r2SCAN gives interstitial H in amorphous In-W oxide (In:W = 5:1) (charge -1, with H bonded to In at 1.87 Å, In at 1.91 Å, and 2.75 Å from the nearest O) (remark: a learned potential made the glass; this method's wavenumbers just missed their lab check) a highest harmonic wavenumber of H of 1461 cm-1 and a Bader charge of H of -0.42 e.